Within HSEsol, rock-salt SrS (Fm-3m) is found to have a formation enthalpy of -2.37 eV/atom. Experimentally, SrS (Fm-3m) has a formation enthalpy of -108.1 kcal/mol (NaCl type).
PbCsI2Br (Pnma) was studied in HSE06+D3, where its formation enthalpy equals -1.22 eV/atom.
Within BLYP, α-GaCuO2 is found to have a formation enthalpy of -1.36 eV/atom.
Within r2SCAN+rVV10, spinel ZnFe2O4 (Fd-3m) is found to have a formation enthalpy of -1.68 eV/atom. When ZnFe2O4 (Fd-3m) is measured, the formation enthalpy is -1171 kJ/mol (cubic).
Within revPBE, InPS4 (I-4) is found to have a formation enthalpy of -0.34 eV/atom.
Within LAK, orthorhombic SnCaO3 is found to have a formation enthalpy of -2.47 eV/atom.
Within DFT-HSE06, vanadium chloride (VCl3) (R-3) is found to have a formation enthalpy of -1.70 eV/atom. When it is measured, the formation enthalpy is -581 kJ/mol (BiI3 type).
Within rev-vdW-DF2, filled skutterudite CeFe4P12 (Im-3) is found to have a formation enthalpy of -0.72 eV/atom.